Calculated properties

bare (110) face of W, one impact of a neutral 25 eV Kr atom, normal incidence, impact parameters 0.87 Å to top-layer W and 0.84 Å to W at depth 2.1 Å, slab at 0 K, depth measured from the topmost host atom, positive inward
functional: r2SCAN molecular dynamics
remark: one trajectory, not a mean
kinetic energy of the slab (at 202.5 fs): 5.25 eV
kinetic energy of the slab (at 370.5 fs): 3.53 eV

fluorinated m-HfO2(-111) holding 18.3 F/nm², after 4.6/nm² exchanges of O for 2 F, one impact of a neutral 50 eV Ar atom, normal incidence, impact parameters 0.85 Å to F (2.1 Å deep) and 1.61 Å to Hf (2.9 Å deep), slab at 0 K, depth measured from the topmost host atom, positive inward
functional: r2SCAN molecular dynamics
remark: one trajectory, not a mean
kinetic energy of the slab (at 25.7 fs): 5.29 eV
kinetic energy of the slab (at 26.7 fs): 7.69 eV
kinetic energy of the slab (at 48.5 fs): 17.83 eV
kinetic energy of the slab (at 89 fs): 19.33 eV
kinetic energy of the slab (at 202.4 fs): 18.69 eV
kinetic energy of the slab (at 274.3 fs): 15.32 eV

GaN(0001) covered with ¾ Cl per top-layer Ga, one impact of a neutral 15 eV Ar atom, incident at 90° to the surface plane, undeflected path 1.42 Å from Cl and 0.16 Å from Ga, respectively 1.8 Å above and 0.1 Å below the highest host atom, depth positive below that atom, target temperature 0 K
functional: r2SCAN molecular dynamics
remark: one trajectory, not a mean
kinetic energy of the slab (at 1.3 fs): 0.00 eV
kinetic energy of the slab (at 8.9 fs): 0.00 eV
kinetic energy of the slab (at 16.6 fs): 0.01 eV
kinetic energy of the slab (at 24.7 fs): 0.39 eV
kinetic energy of the slab (at 30.3 fs): 1.60 eV
kinetic energy of the slab (at 34.4 fs): 3.00 eV

bare TiN(100) surface, one impact of a neutral 15 eV Ar atom, at normal incidence, aim 0.1 Å from the highest Ti, passing 0.10 Å from Ti at depth 0.2 Å and 0.10 Å from N at depth 2.2 Å, slab at T = 0 K, depths relative to the highest host atom (positive below, negative above)
functional: r2SCAN molecular dynamics
remark: one trajectory, not a mean
kinetic energy of the slab (at 194.4 fs): 3.88 eV

a-Si3N4 with F and NH after structural rearrangement, one impact of a neutral 25 eV He atom, 0° incidence (along the normal), aimed 0.1 Å from the top Si atom, passing an F 0.6 Å above the top at 0.69 Å and an Si 0.8 Å below the top at 0.10 Å, slab temperature 0 K, depths from the uppermost host atom, positive into the slab
functional: r2SCAN molecular dynamics
remark: one trajectory, not a mean; a learned potential made the glass
kinetic energy of the slab (at 11 fs): 4.63 eV
kinetic energy of the slab (at 13.3 fs): 4.76 eV
kinetic energy of the slab (at 23.9 fs): 8.82 eV
kinetic energy of the slab (at 36.4 fs): 6.68 eV
kinetic energy of the slab (at 44.9 fs): 5.59 eV
kinetic energy of the slab (at 56.1 fs): 4.28 eV

initially clean buckled-dimer Si(100)-p(2×2) with 13.5 F atoms added per nm², one impact of a neutral 35 eV Ar atom, incident at 90° to the surface plane, undeflected path 0.72 Å from F and 1.81 Å from Si, respectively 1.0 Å above and 0.2 Å below the highest host atom, depth positive below that atom, target temperature 0 K
functional: r2SCAN molecular dynamics
remark: one trajectory, not a mean
kinetic energy of the slab (at 1 fs): 0.00 eV
kinetic energy of the slab (at 6 fs): 0.00 eV
kinetic energy of the slab (at 11 fs): 0.04 eV
kinetic energy of the slab (at 16.4 fs): 1.71 eV
kinetic energy of the slab (at 18.8 fs): 4.73 eV
kinetic energy of the slab (at 23.3 fs): 10.16 eV